Calculated properties

Ir(001)/GeO<sub>2</sub>(0001) (quartz structure) / r2SCAN+rVV10 / spacing: 3.00 Å
cubic Lu<sub>2</sub>Ti<sub>2</sub>O<sub>7</sub>(110) on a cubic ThO<sub>2</sub>(110) substrate / r2SCAN+rVV10 / work of separation: 1.18 J/m² / shortest distance across: 1.94 Å / interface dipole: 1.14 eV
P-3m1 AgScSe2(10-12) on R-3m LaCuO2(11-20), fit 2 / r2SCAN+rVV10 with HSE06 band edges / valence offset (film less substrate): 1.65 eV / conduction offset (film less substrate): -0.812 eV
hexagonal YSi<sub>2</sub>(10-10)/cubic Ca<sub>3</sub>BiN(110) / r2SCAN+rVV10 with HSE06 band edges (remark: this method failed a lab check: a barrier's change between two metals on one substrate) / electron barrier: 1.16 eV